First-principles data

CuAlF₄ in P2₁/c was studied in r²SCAN, where its self-trapped hole (STH) binding energy equals 1.14 eV and its ε_STH − ε_VBM equals 2.52 eV.